Crystal  System  Functional  Remark  Result
F-substituted anatase TiO₂ (I41/amd) ([F] = 9.1×10²⁰ cm⁻³, 1.56% of O sites)  periodic neutral impurities, r2SCAN lattice of the undoped host, spin-orbit coupling neglected  r²SCAN  the same calculation in HSE06 missed its lab check  computed change in the band gap (undoped host with as many electrons in jellium) 0.042 eV; optical effective mass (undoped host with as many electrons in jellium) 0.880 m_e; unscreened plasma energy (undoped host with as many electrons in jellium) 1.20 eV
HfS2 (P-3m1) with Br on 1.04% of the S sites (3.1×10²⁰ cm⁻³)  bulk layered crystal, periodic array of neutral dopants, at the undoped r2SCAN+rVV10 lattice, no spin-orbit coupling  r²SCAN on r²SCAN+rVV10 geometries  the same calculation in HSE06 missed its lab check  computed change in the band gap (undoped host with as many electrons in jellium) 0.006 eV; optical effective mass (undoped host with as many electrons in jellium) 0.668 m_e; unscreened plasma energy (undoped host with as many electrons in jellium) 0.800 eV
GaP (F-43m) with Te on 6.25% of the P sites (1.5×10²¹ cm⁻³)  periodic array of neutral dopants, at the undoped r2SCAN lattice, no spin-orbit coupling  LAK on r²SCAN geometries  the same calculation in HSE06 missed its lab check  computed change in the band gap (undoped host with as many electrons in jellium) -0.001 eV
α-Ga₂O₃ (R-3c) with F at 4.17% of the O positions and a dopant density of 2.6 × 10²¹ /cm³  periodic neutral impurities, r2SCAN lattice of the undoped host, spin-orbit coupling neglected  TASK on r²SCAN geometries  the same calculation in HSE06 missed its lab check  computed change in the band gap (undoped host with as many electrons in jellium) -0.072 eV; optical effective mass (undoped host with as many electrons in jellium) 0.537 m_e; unscreened plasma energy (undoped host with as many electrons in jellium) 2.58 eV
magnesium-doped InAlP₂ (P-4m2) with [Mg_Al] = 1.4×10²¹ cm⁻³ (12.5% of that sublattice)  periodically doped ordered alloy, neutral impurities, r2SCAN cell parameters from before doping, excluding SOC  LAK on r²SCAN geometries  the same calculation in HSE06 missed its lab check  computed change in the band gap (undoped host with as many holes in jellium) 0.048 eV; optical effective mass (undoped host with as many holes in jellium) 0.740 m_e; unscreened plasma energy (undoped host with as many holes in jellium) 1.59 eV
wurtzite CdS, space group P6₃mc (No. 186), doped with Cl at 2.78% of the S sites (5.5×10^20 cm^-3)  periodic dopant array, charge state q = 0, cell fixed to the undoped r2SCAN+rVV10 lattice, no SOC  TASK on r²SCAN geometries  the same calculation in HSE06 missed its lab check  computed change in the band gap (undoped host with as many electrons in jellium) -0.049 eV; rise of the absorption edge (undoped host with as many electrons in jellium) 0.926 eV; optical effective mass (undoped host with as many electrons in jellium) 0.394 m_e; unscreened plasma energy (undoped host with as many electrons in jellium) 1.39 eV
ZnO (P63mc) with Ge on 2.08% of the Zn sites (8.8×10²⁰ cm⁻³)  periodic array of neutral dopants, at the undoped r2SCAN lattice, site symmetry 3m, no spin-orbit coupling  r²SCAN  the same calculation in HSE06 missed its lab check  computed change in the band gap (undoped host with as many electrons in jellium) -0.037 eV; rise of the absorption edge (undoped host with as many electrons in jellium) 1.621 eV; optical effective mass (undoped host with as many electrons in jellium) 0.522 m_e; unscreened plasma energy (undoped host with as many electrons in jellium) 2.16 eV
bulk ZnSe (F-43m) in which 3.12% of the selenium sites are occupied by nitrogen (impurity density 6.9×10²⁰ cm⁻³)  periodic neutral impurities, r2SCAN lattice of the undoped host, spin-orbit coupling neglected  HSE06 on r²SCAN geometries  this method missed its lab check  computed change in the band gap (undoped host with as many holes in jellium) -0.003 eV; rise of the absorption edge (undoped host with as many holes in jellium) 0.280 eV; optical effective mass (undoped host with as many holes in jellium) 0.668 m_e; unscreened plasma energy (undoped host with as many holes in jellium) 1.19 eV
Si3Ge (P-4m2) with Be on 6.25% of the Ge sites (7.5×10²⁰ cm⁻³)  ordered alloy, periodic array of neutral dopants, at the undoped r2SCAN lattice, no spin-orbit coupling  LAK on r²SCAN geometries  the same calculation in HSE06 missed its lab check  computed change in the band gap (undoped host with as many holes in jellium) 0.030 eV; optical effective mass (undoped host with as many holes in jellium) 0.391 m_e; unscreened plasma energy (undoped host with as many holes in jellium) 2.30 eV
bulk GaP (F-43m) in which 3.12% of the gallium sites are occupied by zinc (impurity density 7.7×10²⁰ cm⁻³)  periodic neutral impurities, r2SCAN lattice of the undoped host, spin-orbit coupling neglected  r²SCAN  the same calculation in HSE06 missed its lab check  computed change in the band gap (undoped host with as many holes in jellium) 0.024 eV; optical effective mass (undoped host with as many holes in jellium) 0.458 m_e; unscreened plasma energy (undoped host with as many holes in jellium) 1.52 eV
rhombohedral (R3m) InGaZnO₄ in which 4% of the Zn is replaced by Hf ([Hf] = 4.9×10²⁰ cm⁻³)  gallium and zinc occupying different crystal layers, neutral dopant superlattice, r2SCAN cell parameters of the undoped host, SOC excluded  LAK on r²SCAN geometries  the same calculation in HSE06 missed its lab check  computed change in the band gap (undoped host with as many electrons in jellium) 0.012 eV; rise of the absorption edge (undoped host with as many electrons in jellium) 1.133 eV; optical effective mass (undoped host with as many electrons in jellium) 0.415 m_e; unscreened plasma energy (undoped host with as many electrons in jellium) 1.81 eV
InAlP₂ (P-4m2) doped with beryllium to 3.4×10²⁰ cm⁻³ (3.12% of the indium sites)  periodically doped ordered alloy, neutral impurities, r2SCAN cell parameters from before doping, excluding SOC  LAK on r²SCAN geometries  the same calculation in HSE06 missed its lab check  computed change in the band gap (undoped host with as many holes in jellium) 0.012 eV; optical effective mass (undoped host with as many holes in jellium) 0.637 m_e; unscreened plasma energy (undoped host with as many holes in jellium) 0.858 eV
Si₃Ge (P-4m2 phase) in which phosphorus substitutes for 1.04% of the silicon (3.8×10²⁰ P atoms per cubic centimeter)  ordered alloy, periodic charge-neutral dopants, site bordering 4 Si, lattice of the undoped alloy from r2SCAN, site point group -42m, no spin-orbit coupling  TASK on r²SCAN geometries  the same calculation in HSE06 missed its lab check; another form is close in energy, and other methods may prefer it  computed change in the band gap (undoped host with as many electrons in jellium) -0.014 eV
α-Ga₂O₃ (R-3c) with Cl at 4.17% of the O positions and a dopant density of 2.6 × 10²¹ /cm³  periodic neutral impurities, r2SCAN lattice of the undoped host, spin-orbit coupling neglected  HSE06 on r²SCAN geometries  this method missed its lab check  computed change in the band gap (undoped host with as many electrons in jellium) -0.249 eV; optical effective mass (undoped host with as many electrons in jellium) 0.492 m_e; unscreened plasma energy (undoped host with as many electrons in jellium) 2.70 eV
ZnSe (F-43m) with Br on 1.56% of the Se sites (3.4×10²⁰ cm⁻³)  periodic array of neutral dopants, at the undoped r2SCAN lattice, no spin-orbit coupling  LAK on r²SCAN geometries  the same calculation in HSE06 missed its lab check  computed change in the band gap (undoped host with as many electrons in jellium) -0.003 eV; rise of the absorption edge (undoped host with as many electrons in jellium) 0.874 eV; optical effective mass (undoped host with as many electrons in jellium) 0.312 m_e; unscreened plasma energy (undoped host with as many electrons in jellium) 1.23 eV
InAlP₂ (P-4m2) with 3.12% of the P sites occupied by Te (6.8×10²⁰ cm⁻³)  periodically doped ordered alloy, neutral impurities, r2SCAN cell parameters from before doping, excluding SOC  TASK on r²SCAN geometries  the same calculation in HSE06 missed its lab check; the band edge that is followed isn't the host's outermost in this method  computed change in the band gap (undoped host with as many electrons in jellium) -0.033 eV
HfS₂ (P-3m1) with Cl replacing 2.08% of the S atoms, i.e. 6.2×10²⁰ Cl atoms per cm³  ordered uncharged dopants in a bulk layered crystal, r2SCAN+rVV10-optimized lattice of the undoped material, spin-orbit effects ignored  HSE06 on r²SCAN+rVV10 geometries  this method missed its lab check  computed change in the band gap (undoped host with as many electrons in jellium) -0.010 eV; optical effective mass (undoped host with as many electrons in jellium) 0.653 m_e; unscreened plasma energy (undoped host with as many electrons in jellium) 1.14 eV
MgZnO₂ in space group Pmc2₁ doped to 2.6×10²¹ cm⁻³ with Ga on the Zn sublattice (12.5% of sites)  periodically doped ordered alloy, neutral impurities, r2SCAN cell parameters from before doping, excluding SOC  LAK on r²SCAN geometries  the same calculation in HSE06 missed its lab check  computed change in the band gap (undoped host with as many electrons in jellium) -0.029 eV; rise of the absorption edge (undoped host with as many electrons in jellium) 1.556 eV; optical effective mass (undoped host with as many electrons in jellium) 0.595 m_e; unscreened plasma energy (undoped host with as many electrons in jellium) 2.48 eV
MgZnO2 (Pmc21) with Al on 6.25% of the Mg sites (1.3×10²¹ cm⁻³)  ordered alloy, periodic array of neutral dopants, at the undoped r2SCAN lattice, no spin-orbit coupling  HSE06 on r²SCAN geometries  this method missed its lab check  computed change in the band gap (undoped host with as many electrons in jellium) -0.164 eV; rise of the absorption edge (undoped host with as many electrons in jellium) 0.994 eV; optical effective mass (undoped host with as many electrons in jellium) 0.473 m_e; unscreened plasma energy (undoped host with as many electrons in jellium) 1.96 eV
wurtzite CdS (P63mc) with Al on 2.78% of the Cd sites (5.5×10²⁰ cm⁻³)  periodic array of neutral dopants, at the undoped r2SCAN+rVV10 lattice, no spin-orbit coupling  HSE06 on r²SCAN geometries  this method missed its lab check  computed change in the band gap (undoped host with as many electrons in jellium) -0.070 eV; rise of the absorption edge (undoped host with as many electrons in jellium) 1.053 eV; optical effective mass (undoped host with as many electrons in jellium) 0.354 m_e; unscreened plasma energy (undoped host with as many electrons in jellium) 1.47 eV
InAlP₂ (P-4m2) with 1.56% of the P sites occupied by S (3.4×10²⁰ cm⁻³)  periodically doped ordered alloy, neutral impurities, r2SCAN cell parameters from before doping, excluding SOC  r²SCAN  the same calculation in HSE06 missed its lab check  computed change in the band gap (undoped host with as many electrons in jellium) -0.005 eV
InGaZnO4 (R3m) with B on 11.1% of the Zn sites (1.4×10²¹ cm⁻³)  crystal with Ga and Zn in separate layers, periodic array of neutral dopants, at the undoped r2SCAN lattice, site symmetry m, no spin-orbit coupling  TASK on r²SCAN geometries  the same calculation in HSE06 missed its lab check; another form is close in energy, and other methods may prefer it  computed change in the band gap (undoped host with as many electrons in jellium) -0.034 eV; rise of the absorption edge (undoped host with as many electrons in jellium) 1.243 eV; optical effective mass (undoped host with as many electrons in jellium) 0.473 m_e; unscreened plasma energy (undoped host with as many electrons in jellium) 1.99 eV
Si₃Ge (P-4m2) doped with boron to 3.8×10²⁰ cm⁻³ (1.04% of the silicon sites)  ordered alloy, periodic charge-neutral dopants, site bordering 4 Si, lattice of the undoped alloy from r2SCAN, site point group -42m, no spin-orbit coupling  HSE06 on r²SCAN geometries  this method missed its lab check; another form is close in energy, and other methods may prefer it  computed change in the band gap (undoped host with as many holes in jellium) -0.011 eV; optical effective mass (undoped host with as many holes in jellium) 0.328 m_e; unscreened plasma energy (undoped host with as many holes in jellium) 1.26 eV
wurtzite CdSe, space group P6₃mc (No. 186), doped with I at 2.78% of the Se sites (4.9×10^20 cm^-3)  periodic dopant array, charge state q = 0, cell fixed to the undoped r2SCAN+rVV10 lattice, no SOC  LAK on r²SCAN geometries  the same calculation in HSE06 missed its lab check  computed change in the band gap (undoped host with as many electrons in jellium) -0.003 eV; rise of the absorption edge (undoped host with as many electrons in jellium) 1.157 eV; optical effective mass (undoped host with as many electrons in jellium) 0.337 m_e; unscreened plasma energy (undoped host with as many electrons in jellium) 1.41 eV
InGaZnO4 (R3m) with Ta on 4% of the Ga sites (4.9×10²⁰ cm⁻³)  crystal with Ga and Zn in separate layers, periodic array of neutral dopants, at the undoped r2SCAN lattice, no spin-orbit coupling  LAK on r²SCAN geometries  the same calculation in HSE06 missed its lab check  computed change in the band gap (undoped host with as many electrons in jellium) 0.012 eV; rise of the absorption edge (undoped host with as many electrons in jellium) 1.133 eV; optical effective mass (undoped host with as many electrons in jellium) 0.415 m_e; unscreened plasma energy (undoped host with as many electrons in jellium) 1.81 eV
2H-MoSe₂ (P63/mmc) substitutionally doped with vanadium to 6.7×10²⁰ cm⁻³ (4.17% of the molybdenum sites)  ordered uncharged dopants in a bulk layered crystal, r2SCAN+rVV10-optimized lattice of the undoped material, spin-orbit effects ignored  HSE06 on r²SCAN+rVV10 geometries  this method missed its lab check  computed change in the band gap (undoped host with as many holes in jellium) -0.033 eV
Zn2SnO4 (P4122) with Ta on 25% of the Sn sites (3.1×10²¹ cm⁻³)  periodic array of neutral dopants, at the undoped r2SCAN lattice, no spin-orbit coupling  HSE06 on r²SCAN geometries  this method missed its lab check  computed change in the band gap (undoped host with as many electrons in jellium) -0.291 eV; rise of the absorption edge (undoped host with as many electrons in jellium) 1.766 eV; optical effective mass (undoped host with as many electrons in jellium) 0.539 m_e; unscreened plasma energy (undoped host with as many electrons in jellium) 2.81 eV
cubic SrTiO₃ (Pm-3m) with Nb at 3.7% of the Ti positions and a dopant density of 6.2 × 10²⁰ /cm³  periodic neutral impurities, r2SCAN lattice of the undoped host, spin-orbit coupling neglected  TASK on r²SCAN geometries  the same calculation in HSE06 missed its lab check; forms that distort the whole host were lower  computed change in the band gap (undoped host with as many electrons in jellium) 0.059 eV; optical effective mass (undoped host with as many electrons in jellium) 0.746 m_e; unscreened plasma energy (undoped host with as many electrons in jellium) 1.07 eV
bulk AlAs (F-43m) in which 3.12% of the arsenic sites are occupied by selenium (impurity density 6.8×10²⁰ cm⁻³)  periodic neutral impurities, r2SCAN lattice of the undoped host, spin-orbit coupling neglected  LAK on r²SCAN geometries  the same calculation in HSE06 missed its lab check  computed change in the band gap (undoped host with as many electrons in jellium) -0.002 eV; optical effective mass (undoped host with as many electrons in jellium) 0.433 m_e; unscreened plasma energy (undoped host with as many electrons in jellium) 1.48 eV
rhombohedral (R3m) InGaZnO₄ in which 6.25% of the Zn is replaced by La ([La] = 7.7×10²⁰ cm⁻³)  gallium and zinc occupying different crystal layers, neutral dopant superlattice, r2SCAN cell parameters of the undoped host, SOC excluded  r²SCAN  the same calculation in HSE06 missed its lab check  computed change in the band gap (undoped host with as many electrons in jellium) -0.001 eV; rise of the absorption edge (undoped host with as many electrons in jellium) 1.007 eV; optical effective mass (undoped host with as many electrons in jellium) 0.390 m_e; unscreened plasma energy (undoped host with as many electrons in jellium) 1.65 eV
HfS₂ (P-3m1) with Cl replacing 1.04% of the S atoms, i.e. 3.1×10²⁰ Cl atoms per cm³  ordered uncharged dopants in a bulk layered crystal, r2SCAN+rVV10-optimized lattice of the undoped material, spin-orbit effects ignored  r²SCAN on r²SCAN+rVV10 geometries  the same calculation in HSE06 missed its lab check  computed change in the band gap (undoped host with as many electrons in jellium) 0.006 eV; optical effective mass (undoped host with as many electrons in jellium) 0.668 m_e; unscreened plasma energy (undoped host with as many electrons in jellium) 0.800 eV